crystal, space group, method, remark, formation energy [eV/atom]
cubic lanthanum scandium aluminum selenide La₂ScAlSe₆, No. 225, AM05, doubtful: it includes the strain energy of another functional's geometry, -1.32